crystal; symmetry; experiment; functional; result
Ba3In2As4; C2/c; -; r2SCAN+rVV10, averaged at 300 K; direction-averaged hole mass 0.46 m_e
zinc-blende GaP; F-43m; hole mass 0.6 m_e (single value); r2SCAN+D4, averaged at 300 K; direction-averaged hole mass 0.40 m_e
YAlGeO5; Pbam; -; r2SCAN, averaged at 300 K; direction-averaged hole mass 6.12 m_e
CaCd2Sb2; P-3m1; -; r2SCAN+rVV10, averaged at 300 K; direction-averaged hole mass 0.29 m_e
NaTaTe2; P63/mmc; -; a calculation of effective masses (r2SCAN on HSE06+D3's structure, without spin-orbit coupling); "direction-averaged hole mass 0.50 m_e; conduction-band density of states effective mass 1.48 m_e; effective electron mass mn* in the direction of lowest mass 0.32 m_e; largest principal value of the conduction-band effective mass tensor 0.54 m_e; interband spacing to the next-higher band at the electron band edge 0.76 eV; hole density-of-states effective mass 1.91 m_e"
Ag2Hg7P8Br6; C2/m; -; r2SCAN, averaged at 300 K; direction-averaged hole mass 0.83 m_e
IrTe6Br3; R-3c; -; r2SCAN+D4, averaged at 300 K; direction-averaged hole mass 1.08 m_e
Zr2TiBr6; Cm; -; r2SCAN, averaged at 300 K; direction-averaged hole mass 0.79 m_e
SrTiN2; P4/nmm; -; r2SCAN, averaged at 300 K; direction-averaged hole mass 0.60 m_e
ScGeTe3; R-3; -; r2SCAN+D4, averaged at 300 K; direction-averaged hole mass 0.44 m_e
chalcopyrite cadmium tin phosphide; I-42d; -; r2SCAN, averaged at 300 K; direction-averaged hole mass 0.40 m_e
MnNbO4; I41md; -; r2SCAN+rVV10, averaged at 300 K; direction-averaged hole mass 4.08 m_e
Ba2ZnAs2; Ibam; -; a calculation of effective masses (r2SCAN on HSE06's structure, without spin-orbit coupling); "direction-averaged hole mass 0.60 m_e; conduction-band density of states effective mass 0.65 m_e; effective electron mass mn* in the direction of lowest mass 0.38 m_e; largest principal value of the conduction-band effective mass tensor 1.39 m_e; interband spacing to the next-higher band at the electron band edge 0.13 eV; hole density-of-states effective mass 3.61 m_e"
Zn2Sb3I; C2/c; -; a calculation of effective masses (r2SCAN on HSE06's structure, without spin-orbit coupling); "direction-averaged hole mass 0.70 m_e; conduction-band density of states effective mass 0.44 m_e; effective electron mass mn* in the direction of lowest mass 0.18 m_e; largest principal value of the conduction-band effective mass tensor 0.52 m_e; interband spacing to the next-higher band at the electron band edge 0.75 eV; hole density-of-states effective mass 1.16 m_e"
Pb2InNb3O10; Pmc21; -; r2SCAN, averaged at 300 K; direction-averaged hole mass 5.22 m_e
NaMnSb; P4/nmm; -; r2SCAN+rVV10, averaged at 300 K; direction-averaged hole mass 0.60 m_e